Computed values

- monoclinic Li3Au3H4F2 [Cm]: SevenNet-l3i5+D3(BJ) (machine-learned potential) (remark: doubtful: the cell and its end members may not have kept one structure) energy of mixing ΔE_mix (reference states: LiAuH2 and LiAuF2, both in space group R-3m) -3.629 meV/atom
- monoclinic Li3Au3HF5 [Cm]: r2SCAN+D3(BJ) (remark: doubtful: it includes the strain energy of another functional's geometry) energy of mixing ΔE_mix (reference states: LiAuH2 and LiAuF2, both in space group R-3m) -52.56 meV/atom